First-principles data

According to GFN1-xTB (tight binding), AlB₅N₆ (Cm, #8) ((100)-plane biaxial strain: -1.2%) has a strain energy per atom of 4.309 meV/atom and an average in-plane normal stress (+ tensile, − compressive) of -8.749 GPa.

According to PET-OMat-S (machine-learned potential), wurtzite BP (P6₃mc, #186) has a minimum optical phonon frequency ω_min at the Γ point (imaginary modes negative) of 215.5 cm⁻¹.

In experiments on unstrained GeSb2Te4 (stable, layered, R-3m), the density is 6.467 g/cm³ (calculated from lattice parameters). According to rev-vdW-DF2, GeSb₂Te₄ (R3m, #160) (uniaxial strain ∥ [11̄00]: -3%) has a lattice constant a of 4.193 Å, a lattice parameter c of 41.74 Å, a crystal density of 6.355 g/cm^3, a mean nearest-neighbor separation of 2.965 Å, a shortest bond length from Te to its first coordination sphere of 2.812 Å and a distance from Te to its farthest first-shell neighbor of 3.246 Å.

According to WC, HfMoGe2 (Pmmn) (on the lattice of HfTiGe2) has a theoretical Eg of 0.00 eV.

At the LDA level, a freestanding sheet of TiSSe shows an E_vac − EF of 5.67 eV.

At the LDA level, Al2NP (P3m1) (-2.25% biaxial strain in the (10-10) plane) (remark: without LO-TO splitting) shows a highest phonon wavenumber at q = 0 (without LO–TO splitting) of 684 cm⁻¹.

At the PBE level, TaInO2 (P-6m2) (remark: doubtful) shows a Fermi-surface average of vF of 4.681 10⁵ m/s.

At the LDA level, TiSiO₄ (Cmmm, #65) shows an average electron effective mass of 0.82 m0.